Calculated properties

When the Ag3SbS4(112) surface (space group I-42m, No. 121) is calculated with r2SCAN meta-GGA, the surface energy is 0.33 J/m².
We ran r2SCAN+DMFT at 600 K with a fixed double counting on Co2Si-type Ni2Ge and found that its magnetic ions' share of the states at the poorer edge of the gap by DMFT, taken as 0 if there is no gap or a wide band sets it is 0.00 %.